DFT results

## Al3In5As6Sb2 (space group P1)
PBE0 results
theoretical maximum bandgap in the neighbourhood of the Fermi energy: 1.485 eV
theoretical energy gap between occupied and unoccupied states: 1.485 eV

## Bi2Sb2STe5 (space group P-1), P-on-Sb substitution, 1-in-6 replacement
HSE06+D3(BJ) results
theoretical maximum bandgap in the neighbourhood of the Fermi energy: 0.413 eV
theoretical energy gap between occupied and unoccupied states: 0.413 eV

## LiLuTe2 (lithium lutetium telluride) (space group R-3m)
PET-OMAD-S (machine-learned potential) results
lowest optical phonon frequency at Γ (imaginary shown as negative): 83.54 cm-1

## In2Se (space group P-3m1), (0001) surface, 11.1 Å film
HSE results
remark: doubtful: it includes the strain energy of another functional's geometry
E_surf: 0.21 J/m2

## Ti-Pt-Pd-Au compound TiPtPdAu (space group I-4m2), (100) face, thickness t = 7.9 Å
r²SCAN results
vacuum work function: 4.70 eV

## orthorhombic MgSiN2, Y-on-Mg substitution, 1-in-8 replacement
r²SCAN+rVV10 results
substitution energy E_sub: 1.95 eV

## Ni-Au-In compound Ni4AuIn (space group F-43m), neutral Ni vacancy, periodic cell with 24 atoms
optB88-vdW results
density of states within about 0.4 eV of the Fermi energy: 1.060 states/eV per atom
maximum atom-resolved spin moment: 0.251 μ_B

## Mn3Fe2Ge3 (manganese iron germanide) (space group P6_3/mcm)
r²SCAN results
density of states within about 0.4 eV of the Fermi energy: 0.476 states/eV per atom
spin polarisation of the electronic states near the Fermi level: -33.31 %
maximum atom-resolved spin moment: 3.381 μ_B

## CaAu2AgAl2 (space group P-3m1), (11-20) surface, 4.4 Å film
GGA-PBEsol results
remark: doubtful
density of states within about 0.2 eV of the Fermi energy: 0.629 states/eV per atom

## NbSn2S6 (niobium tin sulfide) (space group C2/m)
r²SCAN+D3(BJ) results
unit-cell parameter a: 13.28 Å
unit-cell parameter b: 3.554 Å
c lattice constant: 8.713 Å

## Sc-Ni-Sn compound ScNiSn (space group F-43m), (110) face, thickness t = 4.3 Å
DFT-LDA results
vacuum work function: 3.80 eV

## Sc2CuSe (scandium copper selenide) (space group P2_1/m), N-on-Se substitution, 1-in-8 replacement
BEEF-vdW results
remark: doubtful: it includes the strain energy of another functional's geometry
substitution energy E_sub: 0.29 eV

## Nb-Fe compound Nb8Fe (space group Fmmm), (001) face, thickness t = 13.6 Å
MEAM (force field) results
E_surf: 2.27 J/m2

## NpSe (space group Fm-3m), (110) surface, 8.0 Å film
r²SCAN results
remark: doubtful: it includes the strain energy of another functional's geometry
E_surf: 0.67 J/m2

## Cu-Sn compound Cu3Sn (space group P6_3/mmc)
HSE results
density of states within about 0.4 eV of the Fermi energy: 0.208 states/eV per atom

## KLaNb2O6 (space group I-42m), (100) surface, 8.5 Å film
GGA-PBEsol results
E_surf: 1.26 J/m2

## MgBi2Te4 (magnesium bismuth telluride) (space group R-3m), two-dimensional crystal, 2L
HSE06+D3 results
electron band mass: 0.11 m_0

## Ba-Au-Ga compound BaAu2Ga2 (space group I4/mmm), neutral interstitial H, 25-atom supercell, referenced to the pure elements
r²SCAN results
formation enthalpy: -0.07 eV

## Sb3Te2 (space group R-3m)
HSE results
density of states within about 0.2 eV of the Fermi energy: 0.462 states/eV per atom

## Li7AuN2 (lithium gold nitride) (space group Cmmm)
HSE results
theoretical maximum bandgap in the neighbourhood of the Fermi energy: 0.367 eV
theoretical energy gap between occupied and unoccupied states: 0.367 eV

## Au-Bi compound AuBi (space group Fm-3m)
GGA-PBEsol results
density of states within about 0.2 eV of the Fermi energy: 0.478 states/eV per atom
avg. Fermi velocity v_F: 13.03 10⁵ m/s

## Al2S2Se (space group I4_1md), neutral Se vacancy, periodic cell with 40 atoms
HSE results
average displacement of first-nearest-neighbor atoms away from the defect site: -0.330 Å
max. displacement of host atoms: 0.388 Å

## (110) CuBO2 surface (space group I-42d), thickness t = 12.2 Å
r²SCAN results
ionization energy: 4.74 eV

## PbCuF4 (space group C2/m), (010) surface, 8.6 Å film
GGA-PBEsol results
ionization energy: 7.11 eV

## ReMoS3Se (space group P2/m), two-dimensional crystal, 1 monolayer
v2-sregTM results
theoretical band gap E_g: 0.00 eV

## Zr-Pd-Ni compound Zr2PdNi2, (100) slab, film thickness ~10 Å, plane indexed on the ordered lattice, Cu replacing the outermost Ni atoms
r²SCAN results
vacuum work function: 3.58 eV

## HfNb2Ti3C6 (hafnium niobium titanium carbide) (space group C2/m), Cl-on-C substitution (site 2 of 2), 1-in-18 replacement
r²SCAN+SOC results
remark: doubtful: it includes the strain energy of another functional's geometry
substitution energy E_sub: 1.23 eV

## ZrTiPt2Si2 (zirconium titanium platinum silicide) (space group R3m)
r²SCAN results
unit-cell parameter a: 4.228 Å
c lattice constant: 20.84 Å
ρ: 9.038 g/cc
mean nearest-neighbor separation: 2.540 Å
minimum nearest-neighbour distance: 2.499 Å

## Ti-Ta-Mo compound TiTaMo4 (space group Cmmm), (010) face, thickness t = 19.1 Å
GGA-PBEsol results
vacuum work function: 4.09 eV

## Ti-Ni-Sn compound Ti2Ni2Sn (space group P4_2/mnm), (100) face, thickness t = 10.1 Å
r²SCAN results
E_surf: 2.05 J/m2

## Y2PdGe2 (space group P4/mbm), (100) surface, 13.5 Å film
optB88-vdW results
remark: doubtful: it includes the strain energy of another functional's geometry
E_surf: 1.29 J/m2

## PtPd2Ni4 (space group R3m), (11-20) surface, 6.6 Å film
r²SCAN+rVV10 results
remark: doubtful: it includes the strain energy of another functional's geometry
E_surf: 2.35 J/m2